DFT results

BiI (F-43m) by DFT (r2SCAN) → density of states N(E) averaged over approximately EF ± 0.2 eV 1.246 states/eV per atom, ⟨vF⟩ 3.661 10⁵ m/s
AlAuB4 (P6/mmm) by DFT (LDA) → density of states N(E) averaged over approximately EF ± 0.2 eV 0.159 states/eV per atom